[r2SCAN meta-GGA] Al12Si (#204): theoretical band gap = 0.0 eV
[r2SCAN meta-GGA] AgPd (#221): theoretical band gap = 0.0 eV